Relaxed structures from a DFT study of the reaction N-H* + WF6 → N-WF5* + HF (first ligand exchange) on α-cristobalite SiO2(101) with 4.9 NH2 per nm²

They can include metastable forms, forms that only their symmetry keeps from distorting, and reference structures, such as a clean host or a free molecule. Many lattices were held, and may come from another functional. Learned potentials proposed many of the starting structures, and made any amorphous part.

A slab (6 F, 24 H, 8 N, 56 O, 32 Si and 1 W atoms), relaxed in r2SCAN+rVV10 with the first 40 atoms held:
127
Lattice="12.8567 0 0 -2.0524 12.6918 0 0 0 25" pbc="T T F"
H 7.08 2.814 6
H 3.353 5.987 6
H -0.375 9.16 6
H 8.755 12.333 6
H 1.73 0.184 6.474
H 10.859 3.357 6.474
H 7.132 6.53 6.474
H 3.405 9.703 6.474
O 5.86 1.102 7.332
O 2.133 4.275 7.332
O 11.262 7.448 7.332
O 7.535 10.621 7.332
Si 6.589 2.542 7.355
Si 2.862 5.715 7.355
Si -0.866 8.888 7.355
Si 8.264 12.061 7.355
Si 2.254 0.295 7.843
O 9.267 0.518 7.774
Si 11.383 3.467 7.843
O 5.539 3.691 7.774
Si 7.656 6.64 7.843
O 1.812 6.864 7.774
Si 3.929 9.813 7.843
O 10.941 10.037 7.774
O 0 2.816 7.898
O 9.129 5.989 7.898
O 5.402 9.162 7.898
O 1.675 12.335 7.898
Si 5.232 0.017 8.345
O 2.383 1.84 8.29
Si 1.505 3.19 8.345
O 11.512 5.013 8.29
Si 10.634 6.363 8.345
O 7.785 8.186 8.29
Si 6.907 9.536 8.345
O 4.058 11.358 8.29
O 7.806 2.577 8.414
O 4.078 5.75 8.414
O 0.351 8.923 8.414
O 9.481 12.096 8.414
Si 5.373 4.893 8.848
Si 9.105 1.72 8.852
O 10.408 2.676 8.867
O 6.685 5.84 8.868
Si 1.649 8.066 8.85
O 2.954 9.019 8.866
Si 10.778 11.236 8.853
O -0.774 12.192 8.867
O 5.263 0.652 9.824
O 1.532 3.821 9.831
O 10.713 6.993 9.829
O 6.926 10.163 9.829
O 5.137 4.328 10.343
O 1.443 7.49 10.345
O 10.567 10.651 10.344
O 8.908 1.171 10.36
O 9.268 5.307 11.212
Si 4.664 0.413 11.301
O 0.194 2.118 11.318
Si 0.944 3.55 11.305
Si 10.063 6.728 11.272
O 5.511 8.524 11.329
Si 6.318 9.929 11.304
O 1.834 11.685 11.326
O 3.639 1.613 11.646
O 9.042 7.922 11.615
O -0.113 4.721 11.675
O 5.317 11.141 11.661
Si 9.472 1.324 11.871
O 7.165 3.855 11.945
Si 5.685 4.506 11.851
Si 1.995 7.663 11.857
Si -1.723 10.795 11.854
O 10.945 0.694 12
O 3.46 7.001 11.998
O -0.241 10.166 11.96
O 9.577 2.901 12.294
Si 8.682 4.232 12.263
O 5.841 6.055 12.284
O 2.121 9.212 12.298
O -1.626 12.342 12.309
O 5.867 0.448 12.377
Si 12.48 1.051 12.397
O 2.126 3.585 12.402
O 11.191 6.65 12.433
Si 4.979 7.429 12.4
O 7.53 9.919 12.372
Si 1.272 10.593 12.385
Si 3.439 2.724 12.817
Si -0.286 5.864 12.815
O 0.963 6.89 12.842
Si 8.826 9.043 12.784
Si 5.116 12.274 12.813
O 8.48 0.536 12.868
O 4.724 3.713 12.871
O 10.15 9.979 12.851
N 8.779 5.073 13.84
H 8.278 5.974 13.797
N 1.472 11.252 13.941
N -0.135 1.702 13.952
H 9.746 5.362 14.005
N 5.214 8.067 13.957
H -0.204 2.706 14.078
H 4.993 9.043 14.134
H 1.31 12.249 14.073
N 3.235 1.983 14.332
N 8.519 8.274 14.263
N 4.87 11.548 14.332
N -0.395 5.175 14.363
H 2.277 1.867 14.645
F 7.75 2.8 14.587
H 7.556 8.264 14.583
H 3.892 11.43 14.585
H 12.312 1.227 14.745
H 11.674 4.643 14.704
H 1.133 10.735 14.74
H 5.003 7.491 14.76
H 9.18 8.241 15.022
H 3.85 2.244 15.089
H 0.128 5.578 15.125
H 5.401 11.896 15.117
F 6.734 5.256 15.264
F 9.91 3.529 15.426
W 8.153 4.15 15.8
F 8.872 5.818 16.268
F 6.688 3.364 16.652
F 8.801 3.756 17.498

A slab (6 F, 24 H, 8 N, 56 O, 32 Si and 1 W atoms), relaxed in r2SCAN+rVV10 with the first 40 atoms held:
127
Lattice="12.8567 0 0 -2.0524 12.6918 0 0 0 25" pbc="T T F"
H 7.08 2.814 6
H 3.353 5.987 6
H -0.375 9.16 6
H 8.755 12.333 6
H 1.73 0.184 6.474
H 10.859 3.357 6.474
H 7.132 6.53 6.474
H 3.405 9.703 6.474
O 5.86 1.102 7.332
O 2.133 4.275 7.332
O 11.262 7.448 7.332
O 7.535 10.621 7.332
Si 6.589 2.542 7.355
Si 2.862 5.715 7.355
Si -0.866 8.888 7.355
Si 8.264 12.061 7.355
Si 2.254 0.295 7.843
O 9.267 0.518 7.774
Si 11.383 3.467 7.843
O 5.539 3.691 7.774
Si 7.656 6.64 7.843
O 1.812 6.864 7.774
Si 3.929 9.813 7.843
O 10.941 10.037 7.774
O 0 2.816 7.898
O 9.129 5.989 7.898
O 5.402 9.162 7.898
O 1.675 12.335 7.898
Si 5.232 0.017 8.345
O 2.383 1.84 8.29
Si 1.505 3.19 8.345
O 11.512 5.013 8.29
Si 10.634 6.363 8.345
O 7.785 8.186 8.29
Si 6.907 9.536 8.345
O 4.058 11.358 8.29
O 7.806 2.577 8.414
O 4.078 5.75 8.414
O 0.351 8.923 8.414
O 9.481 12.096 8.414
Si 10.779 11.241 8.85
Si 9.102 1.718 8.852
O 10.408 2.673 8.866
Si 5.374 4.89 8.85
O 6.68 5.848 8.867
Si 1.654 8.066 8.853
O 2.955 9.023 8.867
O -0.771 12.19 8.87
O 5.262 0.652 9.824
O 1.543 3.813 9.831
O 10.665 7.015 9.831
O 6.919 10.188 9.819
O 8.895 1.122 10.338
O 5.156 4.303 10.336
O 1.481 7.493 10.353
O 10.573 10.671 10.355
O 9.316 5.234 11.193
Si 4.668 0.423 11.303
O 0.183 2.137 11.329
Si 0.951 3.563 11.309
Si 10.075 6.652 11.282
O 5.553 8.499 11.294
Si 6.292 9.934 11.277
O 1.842 11.691 11.335
O 3.64 1.615 11.651
O -0.073 4.761 11.655
O 5.27 11.1 11.685
Si 9.479 1.284 11.842
Si 5.743 4.46 11.836
O 9.007 7.802 11.752
O 10.952 0.633 11.938
O 7.208 3.789 11.917
Si 2.02 7.664 11.872
Si -1.696 10.839 11.855
O -0.232 10.188 11.979
O 3.497 7.033 12.052
O 5.885 6.023 12.235
O 9.606 2.841 12.251
Si 8.723 4.191 12.31
O 2.128 9.218 12.307
O 7.547 9.956 12.319
O -1.618 12.369 12.349
O 5.877 0.458 12.372
Si 12.45 1.071 12.399
O 2.139 3.597 12.402
O 11.218 6.673 12.425
Si 5.046 7.395 12.375
Si 1.29 10.602 12.399
Si 8.839 9.091 12.684
O 8.5 0.486 12.849
Si 3.452 2.737 12.819
Si -0.276 5.869 12.831
O 0.994 6.88 12.845
O 10.153 9.991 12.839
Si 5.111 12.27 12.817
O 4.752 3.705 12.86
H 9.318 5.938 13.686
N 8.863 5.041 13.78
N -0.245 1.748 13.949
N 5.415 8.042 13.922
N 1.495 11.257 13.955
H 12.397 2.737 14.062
H 5.046 8.963 14.149
H 1.33 12.252 14.093
N 3.23 2.005 14.336
H 7.364 8.2 14.27
N 8.373 8.499 14.338
N 4.886 11.553 14.348
N -0.471 5.16 14.353
H 3.907 11.371 14.56
H 12.247 1.237 14.742
H 2.27 1.925 14.652
H 5.315 7.413 14.712
F 8.163 3.03 14.812
H 11.493 5.188 14.832
H 8.891 7.704 14.785
H 1.173 10.733 14.757
H 0.29 5.193 15.015
H 8.387 9.266 15.012
H 3.852 2.258 15.091
H 5.309 12.039 15.128
F 7.065 6.139 15.333
F 9.495 6.383 15.639
W 8.321 4.727 15.659
F 9.943 3.953 16.19
F 6.725 3.975 16.301
F 8.36 5.316 17.444

A slab (6 F, 24 H, 8 N, 56 O, 32 Si and 1 W atoms), relaxed in r2SCAN+rVV10 with the first 40 atoms held:
127
Lattice="12.8567 0 0 -2.0524 12.6918 0 0 0 25" pbc="T T F"
H 7.08 2.814 6
H 3.353 5.987 6
H -0.375 9.16 6
H 8.755 12.333 6
H 1.73 0.184 6.474
H 10.859 3.357 6.474
H 7.132 6.53 6.474
H 3.405 9.703 6.474
O 5.86 1.102 7.332
O 2.133 4.275 7.332
O 11.262 7.448 7.332
O 7.535 10.621 7.332
Si 6.589 2.542 7.355
Si 2.862 5.715 7.355
Si -0.866 8.888 7.355
Si 8.264 12.061 7.355
Si 2.254 0.295 7.843
O 9.267 0.518 7.774
Si 11.383 3.467 7.843
O 5.539 3.691 7.774
Si 7.656 6.64 7.843
O 1.812 6.864 7.774
Si 3.929 9.813 7.843
O 10.941 10.037 7.774
O 0 2.816 7.898
O 9.129 5.989 7.898
O 5.402 9.162 7.898
O 1.675 12.335 7.898
Si 5.232 0.017 8.345
O 2.383 1.84 8.29
Si 1.505 3.19 8.345
O 11.512 5.013 8.29
Si 10.634 6.363 8.345
O 7.785 8.186 8.29
Si 6.907 9.536 8.345
O 4.058 11.358 8.29
O 7.806 2.577 8.414
O 4.078 5.75 8.414
O 0.351 8.923 8.414
O 9.481 12.096 8.414
Si 9.099 1.714 8.843
Si 10.78 11.242 8.848
O 10.405 2.67 8.868
Si 5.379 4.89 8.855
O 6.681 5.852 8.865
Si 1.654 8.067 8.851
O 2.956 9.024 8.867
O -0.771 12.193 8.87
O 5.269 0.66 9.82
O 1.529 3.813 9.836
O 10.641 6.995 9.838
O 6.922 10.202 9.812
O 8.867 1.064 10.301
O 5.208 4.313 10.351
O 1.48 7.5 10.353
O 10.588 10.679 10.357
Si 4.674 0.441 11.299
O 0.124 2.17 11.321
Si 0.933 3.573 11.316
O 9.317 5.292 11.333
Si 10.074 6.711 11.32
O 5.567 8.529 11.3
Si 6.299 9.966 11.273
O 1.847 11.71 11.332
O 3.642 1.631 11.64
O -0.062 4.787 11.698
O 9.015 7.885 11.731
O 5.27 11.134 11.668
Si 9.482 1.248 11.783
O 10.948 0.576 11.868
Si 5.762 4.489 11.869
Si 2.039 7.688 11.863
Si -1.676 10.866 11.852
O 7.23 3.83 12.01
O 3.515 7.053 12.028
O -0.218 10.207 11.99
O 9.647 2.817 12.107
O 5.899 6.056 12.25
O 2.154 9.244 12.29
O 7.552 10.023 12.314
O -1.58 12.407 12.322
O 5.878 0.483 12.374
Si 12.421 1.063 12.363
O 2.11 3.575 12.419
Si 8.766 4.153 12.364
O 11.268 6.801 12.403
Si 5.055 7.426 12.38
Si 1.308 10.62 12.399
Si 8.846 9.159 12.683
O 8.502 0.517 12.842
Si 3.45 2.746 12.812
O 4.728 3.735 12.846
Si -0.273 5.94 12.821
O 10.16 10.06 12.848
Si 5.114 12.291 12.81
O 1.02 6.918 12.851
N 12.503 1.726 13.93
N 5.4 8.078 13.924
N 9.115 4.641 13.96
H 10.13 4.78 14.03
N 1.524 11.271 13.955
H 12.055 2.629 14.063
H 1.351 12.265 14.097
H 5.038 9.002 14.15
N 3.251 2.008 14.332
N -0.622 5.234 14.324
H 7.408 8.258 14.287
N 8.411 8.557 14.325
N 4.891 11.571 14.338
H 3.913 11.399 14.56
H 12.263 1.13 14.712
H 2.302 1.953 14.682
H 5.325 7.455 14.72
H 8.945 7.738 14.737
F 6.831 4.26 14.792
H 0.094 4.696 14.795
H 1.215 10.742 14.759
H 11.685 5.745 15.008
H 8.454 9.302 15.02
H 3.902 2.246 15.067
H 5.342 12.023 15.123
F 7.17 6.424 15.504
F 9.558 6.543 15.557
W 8.332 4.918 15.738
F 10.059 4.31 16.249
F 7.931 3.291 16.569
F 8.266 5.566 17.5

A slab (6 F, 24 H, 8 N, 56 O, 32 Si and 1 W atoms), relaxed in r2SCAN+rVV10 with the first 40 atoms held:
127
Lattice="12.8567 0 0 -2.0524 12.6918 0 0 0 25" pbc="T T F"
H 7.08 2.814 6
H 3.353 5.987 6
H -0.375 9.16 6
H 8.755 12.333 6
H 1.73 0.184 6.474
H 10.859 3.357 6.474
H 7.132 6.53 6.474
H 3.405 9.703 6.474
O 5.86 1.102 7.332
O 2.133 4.275 7.332
O 11.262 7.448 7.332
O 7.535 10.621 7.332
Si 6.589 2.542 7.355
Si 2.862 5.715 7.355
Si -0.866 8.888 7.355
Si 8.264 12.061 7.355
Si 2.254 0.295 7.843
O 9.267 0.518 7.774
Si 11.383 3.467 7.843
O 5.539 3.691 7.774
Si 7.656 6.64 7.843
O 1.812 6.864 7.774
Si 3.929 9.813 7.843
O 10.941 10.037 7.774
O 0 2.816 7.898
O 9.129 5.989 7.898
O 5.402 9.162 7.898
O 1.675 12.335 7.898
Si 5.232 0.017 8.345
O 2.383 1.84 8.29
Si 1.505 3.19 8.345
O 11.512 5.013 8.29
Si 10.634 6.363 8.345
O 7.785 8.186 8.29
Si 6.907 9.536 8.345
O 4.058 11.358 8.29
O 7.806 2.577 8.414
O 4.078 5.75 8.414
O 0.351 8.923 8.414
O 9.481 12.096 8.414
Si 9.1 1.716 8.842
Si 10.781 11.24 8.849
O 10.405 2.673 8.869
Si 5.382 4.892 8.853
O 6.683 5.851 8.867
Si 1.651 8.066 8.853
O 2.955 9.02 8.866
O -0.773 12.195 8.867
O 5.273 0.66 9.819
O 1.532 3.822 9.832
O 10.621 6.997 9.833
O 6.931 10.183 9.82
O 8.865 1.097 10.313
O 1.457 7.493 10.35
O 5.234 4.308 10.352
O 10.592 10.672 10.35
Si 4.684 0.421 11.299
O 0.127 2.165 11.298
Si 0.933 3.568 11.307
Si 10.081 6.772 11.332
O 5.595 8.523 11.343
Si 6.339 9.956 11.299
O 1.874 11.684 11.329
O 9.342 5.333 11.411
O 3.642 1.605 11.64
O -0.078 4.764 11.699
O 9.027 7.929 11.743
O 5.299 11.134 11.661
Si 9.487 1.251 11.793
Si -1.673 10.856 11.847
O 10.954 0.585 11.858
Si 5.758 4.491 11.875
Si 2.04 7.663 11.854
O 3.518 7.025 11.963
O -0.209 10.2 11.969
O 7.24 3.855 12.071
O 9.653 2.823 12.153
Si 12.438 1.05 12.337
O 5.882 6.046 12.289
O 2.152 9.214 12.293
O 7.57 10.025 12.35
O -1.552 12.41 12.287
O 5.892 0.475 12.37
O 2.114 3.563 12.407
Si 8.787 4.166 12.375
O 11.317 6.854 12.363
Si 5.034 7.424 12.395
Si 1.313 10.596 12.391
O 8.507 0.523 12.85
Si 3.447 2.725 12.803
O 4.732 3.707 12.838
Si -0.276 5.938 12.801
Si 8.86 9.155 12.787
Si 5.127 12.279 12.807
O 1.051 6.868 12.858
O 10.169 10.095 12.856
N 12.521 1.705 13.914
N 1.529 11.248 13.949
N 9.096 4.613 14.034
N 5.272 8.053 13.956
H 12.02 2.577 14.052
H 10.111 4.838 14.126
H 5.091 9.037 14.133
H 1.342 12.239 14.089
N 3.238 1.997 14.326
N -0.715 5.24 14.298
N 4.898 11.562 14.333
N 8.636 8.52 14.384
H 7.782 7.964 14.456
H 3.921 11.394 14.562
H 12.303 1.082 14.682
H 2.288 1.945 14.672
H 1.207 10.715 14.745
H -0.037 4.642 14.755
H 5.029 7.493 14.761
F 6.629 4.083 14.899
H 11.762 5.91 14.969
H 9.79 7.72 14.995
H 3.89 2.219 15.065
H 8.545 9.258 15.078
H 5.372 11.987 15.118
F 10.528 7.244 15.475
F 8.481 2.48 15.695
W 8.256 4.333 15.737
F 7.762 6.107 16.032
F 9.915 4.575 16.504
F 7.538 4.012 17.449

A slab (6 F, 24 H, 8 N, 56 O, 32 Si and 1 W atoms), relaxed in r2SCAN+rVV10 with the first 40 atoms held:
127
Lattice="12.8567 0 0 -2.0524 12.6918 0 0 0 25" pbc="T T F"
H 7.08 2.814 6
H 3.353 5.987 6
H -0.375 9.16 6
H 8.755 12.333 6
H 1.73 0.184 6.474
H 10.859 3.357 6.474
H 7.132 6.53 6.474
H 3.405 9.703 6.474
O 5.86 1.102 7.332
O 2.133 4.275 7.332
O 11.262 7.448 7.332
O 7.535 10.621 7.332
Si 6.589 2.542 7.355
Si 2.862 5.715 7.355
Si -0.866 8.888 7.355
Si 8.264 12.061 7.355
Si 2.254 0.295 7.843
O 9.267 0.518 7.774
Si 11.383 3.467 7.843
O 5.539 3.691 7.774
Si 7.656 6.64 7.843
O 1.812 6.864 7.774
Si 3.929 9.813 7.843
O 10.941 10.037 7.774
O 0 2.816 7.898
O 9.129 5.989 7.898
O 5.402 9.162 7.898
O 1.675 12.335 7.898
Si 5.232 0.017 8.345
O 2.383 1.84 8.29
Si 1.505 3.19 8.345
O 11.512 5.013 8.29
Si 10.634 6.363 8.345
O 7.785 8.186 8.29
Si 6.907 9.536 8.345
O 4.058 11.358 8.29
O 7.806 2.577 8.414
O 4.078 5.75 8.414
O 0.351 8.923 8.414
O 9.481 12.096 8.414
Si 9.1 1.719 8.845
Si 5.378 4.893 8.85
O 10.408 2.672 8.87
O 6.684 5.845 8.868
Si 1.651 8.067 8.851
O 2.955 9.02 8.866
Si 10.779 11.238 8.854
O -0.774 12.193 8.867
O 5.266 0.653 9.825
O 1.52 3.805 9.843
O 10.702 7.006 9.818
O 6.936 10.166 9.828
O 8.856 1.15 10.336
O 5.18 4.319 10.347
O 1.452 7.494 10.348
O 10.579 10.671 10.355
Si 4.68 0.414 11.305
O 0.178 2.121 11.349
Si 0.948 3.542 11.328
O 9.352 5.311 11.283
Si 10.08 6.764 11.276
O 5.53 8.52 11.32
Si 6.33 9.926 11.302
O 1.841 11.691 11.332
O 9.021 7.934 11.592
O 3.659 1.613 11.66
O -0.09 4.722 11.724
O 5.315 11.128 11.657
Si 9.469 1.28 11.824
O 10.941 0.632 11.858
Si 5.737 4.51 11.853
Si 2.013 7.668 11.858
Si -1.713 10.805 11.867
O 7.23 3.894 11.97
O 3.479 7.011 11.998
O -0.232 10.178 11.977
O 9.619 2.845 12.255
Si 8.762 4.206 12.303
O 5.86 6.06 12.278
O 2.134 9.219 12.298
O -1.608 12.352 12.346
O 5.886 0.445 12.378
Si 12.429 1.023 12.377
O 2.141 3.58 12.416
O 11.26 6.804 12.381
Si 5.001 7.43 12.397
O 7.536 9.926 12.38
Si 1.286 10.598 12.391
Si 3.469 2.736 12.82
Si -0.301 5.917 12.795
O 0.991 6.891 12.848
Si 8.833 9.04 12.777
Si 5.129 12.26 12.812
O 8.508 0.501 12.858
O 4.765 3.71 12.86
O 10.151 9.986 12.855
N 9.014 4.9 13.921
N 1.495 11.254 13.949
N 12.48 1.65 13.969
H 8.726 5.89 13.963
N 5.253 8.067 13.952
H 10.036 4.91 14.09
H 5.042 9.044 14.135
H 1.308 12.245 14.088
H 11.789 2.364 14.182
N 8.592 8.219 14.25
N 3.256 2.02 14.349
N -0.697 5.206 14.303
N 4.883 11.536 14.331
F 7.606 2.771 14.509
H 7.618 8.1 14.518
H -0.113 4.435 14.607
H 3.906 11.428 14.591
H 12.437 0.954 14.704
H 2.316 2.016 14.723
H 5.049 7.491 14.757
H 1.185 10.723 14.75
H 3.939 2.21 15.069
H -0.849 5.827 15.09
H 9.165 8.431 15.053
H 5.429 11.867 15.113
F 6.934 5.288 15.254
F 9.803 3.087 15.457
W 8.18 3.988 15.8
F 9.091 5.534 16.349
F 6.596 3.372 16.584
F 8.711 3.481 17.512

A slab (6 F, 24 H, 8 N, 56 O, 32 Si and 1 W atoms), relaxed in r2SCAN+rVV10 with the first 40 atoms held:
127
Lattice="12.8567 0 0 -2.0524 12.6918 0 0 0 25" pbc="T T F"
H 7.08 2.814 6
H 3.353 5.987 6
H -0.375 9.16 6
H 8.755 12.333 6
H 1.73 0.184 6.474
H 10.859 3.357 6.474
H 7.132 6.53 6.474
H 3.405 9.703 6.474
O 5.86 1.102 7.332
O 2.133 4.275 7.332
O 11.262 7.448 7.332
O 7.535 10.621 7.332
Si 6.589 2.542 7.355
Si 2.862 5.715 7.355
Si -0.866 8.888 7.355
Si 8.264 12.061 7.355
Si 2.254 0.295 7.843
O 9.267 0.518 7.774
Si 11.383 3.467 7.843
O 5.539 3.691 7.774
Si 7.656 6.64 7.843
O 1.812 6.864 7.774
Si 3.929 9.813 7.843
O 10.941 10.037 7.774
O 0 2.816 7.898
O 9.129 5.989 7.898
O 5.402 9.162 7.898
O 1.675 12.335 7.898
Si 5.232 0.017 8.345
O 2.383 1.84 8.29
Si 1.505 3.19 8.345
O 11.512 5.013 8.29
Si 10.634 6.363 8.345
O 7.785 8.186 8.29
Si 6.907 9.536 8.345
O 4.058 11.358 8.29
O 7.806 2.577 8.414
O 4.078 5.75 8.414
O 0.351 8.923 8.414
O 9.481 12.096 8.414
Si 5.378 4.895 8.848
Si 1.65 8.067 8.849
Si 9.105 1.719 8.853
O 10.41 2.674 8.867
O 6.682 5.848 8.866
O 2.955 9.02 8.868
Si 10.777 11.238 8.85
O -0.772 12.189 8.867
O 5.228 0.638 9.84
O 1.562 3.832 9.822
O 10.675 6.994 9.827
O 6.945 10.161 9.831
O 5.182 4.32 10.342
O 1.441 7.489 10.343
O 10.548 10.664 10.341
O 8.911 1.154 10.357
O 0.234 2.08 11.241
Si 4.659 0.383 11.329
Si 0.938 3.534 11.272
O 9.254 5.353 11.308
Si 10.041 6.765 11.287
O 5.535 8.531 11.335
Si 6.338 9.934 11.306
O 1.841 11.649 11.36
O -0.141 4.696 11.606
O 9.042 7.977 11.629
O 5.334 11.153 11.639
O 3.633 1.561 11.749
Si -1.723 10.819 11.841
Si 9.461 1.338 11.869
Si 5.729 4.512 11.854
Si 2.007 7.626 11.853
O -0.255 10.158 11.918
O 10.939 0.707 12.02
O 7.196 3.855 12.014
O 3.482 6.992 11.969
O 9.568 2.892 12.301
O 5.859 6.064 12.282
O 2.098 9.168 12.332
O -1.588 12.373 12.273
O 5.867 0.426 12.4
Si 12.478 1.066 12.355
O 2.099 3.606 12.394
Si 8.719 4.27 12.392
O 11.247 6.761 12.376
Si 4.992 7.43 12.395
O 7.527 9.945 12.402
Si 1.249 10.546 12.391
Si -0.311 5.868 12.706
Si 3.416 2.761 12.82
O 4.703 3.744 12.836
O 1 6.787 12.813
Si 8.84 9.084 12.809
Si 5.129 12.26 12.811
O 8.476 0.545 12.88
O 10.147 10.044 12.864
N -0.247 1.847 13.874
N 8.998 4.946 13.935
N 5.179 8.078 13.957
N 1.393 11.173 13.976
H -0.452 4.015 14.12
H 8.774 5.931 14.075
H 5.01 9.073 14.084
H 0.914 12.052 14.148
N -0.674 5.018 14.224
H 0.691 1.862 14.27
H 11.154 5.051 14.334
N 8.604 8.324 14.308
N 4.878 11.516 14.319
N 3.08 2.107 14.366
H 11.959 1.572 14.6
H 7.646 8.246 14.63
H 3.91 11.419 14.608
H 4.801 7.561 14.74
H 1.179 10.53 14.729
H 3.823 1.563 14.789
H 8.731 4.419 14.756
H 2.758 2.79 15.046
F 1.673 5.142 15.133
H 9.254 8.467 15.066
H 5.48 11.731 15.099
F -0.271 7.247 15.315
W 0.199 5.649 16.18
F 0.097 3.766 16.301
F 11.203 5.678 16.497
F 1.522 6.826 16.784
F 0.164 5.408 18.022

A slab (6 F, 24 H, 8 N, 56 O, 32 Si and 1 W atoms), relaxed in r2SCAN+rVV10 with the first 40 atoms held:
127
Lattice="12.8567 0 0 -2.0524 12.6918 0 0 0 25" pbc="T T F"
H 7.08 2.814 6
H 3.353 5.987 6
H -0.375 9.16 6
H 8.755 12.333 6
H 1.73 0.184 6.474
H 10.859 3.357 6.474
H 7.132 6.53 6.474
H 3.405 9.703 6.474
O 5.86 1.102 7.332
O 2.133 4.275 7.332
O 11.262 7.448 7.332
O 7.535 10.621 7.332
Si 6.589 2.542 7.355
Si 2.862 5.715 7.355
Si -0.866 8.888 7.355
Si 8.264 12.061 7.355
Si 2.254 0.295 7.843
O 9.267 0.518 7.774
Si 11.383 3.467 7.843
O 5.539 3.691 7.774
Si 7.656 6.64 7.843
O 1.812 6.864 7.774
Si 3.929 9.813 7.843
O 10.941 10.037 7.774
O 0 2.816 7.898
O 9.129 5.989 7.898
O 5.402 9.162 7.898
O 1.675 12.335 7.898
Si 5.232 0.017 8.345
O 2.383 1.84 8.29
Si 1.505 3.19 8.345
O 11.512 5.013 8.29
Si 10.634 6.363 8.345
O 7.785 8.186 8.29
Si 6.907 9.536 8.345
O 4.058 11.358 8.29
O 7.806 2.577 8.414
O 4.078 5.75 8.414
O 0.351 8.923 8.414
O 9.481 12.096 8.414
Si 5.378 4.895 8.847
Si 1.65 8.066 8.85
Si 10.777 11.238 8.85
Si 9.105 1.719 8.853
O 10.41 2.674 8.868
O 6.682 5.848 8.866
O 2.954 9.02 8.868
O -0.772 12.189 8.867
O 5.225 0.637 9.842
O 1.559 3.836 9.821
O 10.677 6.996 9.826
O 6.947 10.163 9.829
O 5.18 4.318 10.341
O 1.442 7.487 10.343
O 10.548 10.663 10.341
O 8.914 1.154 10.357
O 0.244 2.076 11.239
Si 4.663 0.379 11.332
Si 0.942 3.534 11.273
O 9.266 5.352 11.308
Si 10.05 6.767 11.288
O 5.539 8.528 11.329
Si 6.341 9.932 11.304
O 1.851 11.641 11.366
O -0.145 4.686 11.618
O 9.045 7.974 11.631
O 5.334 11.148 11.639
O 3.634 1.551 11.763
Si 5.733 4.508 11.849
Si -1.721 10.817 11.841
Si 9.466 1.336 11.869
Si 2.008 7.615 11.854
O -0.252 10.155 11.916
O 10.946 0.71 12.02
O 7.201 3.854 12
O 3.487 6.99 11.965
O 9.57 2.89 12.302
O 5.865 6.061 12.278
O 2.094 9.156 12.339
O -1.583 12.371 12.275
O 5.875 0.426 12.398
Si 12.486 1.065 12.355
O 2.107 3.608 12.389
Si 8.722 4.268 12.387
O 11.259 6.771 12.375
Si 4.998 7.427 12.388
O 7.53 9.944 12.399
Si 1.251 10.538 12.394
Si -0.311 5.862 12.718
Si 3.421 2.761 12.824
O 4.713 3.738 12.836
O 1.012 6.764 12.812
Si 8.842 9.083 12.809
Si 5.134 12.257 12.81
O 8.483 0.539 12.879
O 10.15 10.042 12.865
N -0.233 1.848 13.874
N 8.993 4.944 13.93
N 5.193 8.075 13.949
N 1.392 11.163 13.979
H -0.503 4.008 14.095
H 8.772 5.93 14.075
H 5.017 9.068 14.084
N -0.735 5.008 14.217
H 0.918 12.044 14.15
H 0.708 1.849 14.266
H 11.086 5.02 14.271
N 8.603 8.324 14.308
N 4.882 11.512 14.319
N 3.079 2.125 14.376
H 11.971 1.579 14.6
H 7.641 8.24 14.618
H 3.913 11.415 14.604
H 4.842 7.549 14.738
H 1.169 10.52 14.73
H 3.816 1.578 14.805
H 8.745 4.415 14.756
H 2.771 2.822 15.048
H 9.239 8.481 15.075
H 5.477 11.742 15.1
F 1.524 5.02 15.267
F 0.227 7.093 15.419
W 0.003 5.457 16.293
F -0.585 3.674 16.352
F 11.002 5.728 16.379
F 1.157 4.738 17.574
F -0.134 6.642 17.726
